First-principles data

TiAuZn2 (space group P4/mmm) was studied in r²SCAN+rVV10, where its mean density of states in a window of roughly ±0.2 eV centred on EF equals 0.870 states/eV per atom and its ⟨vF⟩ equals 3.815 10⁵ m/s.